Task: estimate the r²SCAN molecular dynamics result for one impact of a neutral 25 eV Ar atom on fluorinated (-111)-oriented surface of monoclinic-phase HfO2 with fluorine at 18.3 atoms per square nanometre (incident at 30° from the normal, on a line that passes 1.72 Å from F 1.0 Å above the top and 1.09 Å from Hf 0.5 Å below the top, slab at 0 K, at the moment of the greatest force on the projectile) (remark: one trajectory, not a mean).
Answer: force on the projectile 25.5 eV/Å, distance from the projectile to the nearest Hf atom 1.88 Å, depth of the projectile (below the host's highest atom, negative above it) -1.22 Å and kinetic energy of the projectile 13.59 eV

Task: estimate the r²SCAN molecular dynamics result for one impact of a neutral 25 eV He atom on bare W(100) (incident along the normal, on a line that passes 0.93 Å from W at the top and 1.44 Å from W 1.5 Å below the top, slab at 0 K, at the moment of the greatest force on the projectile) (remark: one trajectory, not a mean).
Answer: force on the projectile 83.4 eV/Å, distance from the projectile to the nearest W atom 1.04 Å, depth of the projectile (below the host's highest atom, negative above it) 1.38 Å and kinetic energy of the projectile 2.23 eV

Task: estimate the r²SCAN molecular dynamics result for one impact of a neutral 25 eV Ar atom on self-supported h-BN sheet one atomic layer thick (incident along the normal, on a line that passes 0.71 Å from B at the top and 0.73 Å from N at the top, slab at 0 K, at the moment of the greatest force on the projectile) (remark: one trajectory, not a mean).
Answer: force on the projectile 26.7 eV/Å, distance from the projectile to the nearest B atom 1.49 Å, depth of the projectile (below the host's highest atom, negative above it) -1.13 Å and kinetic energy of the projectile 6.35 eV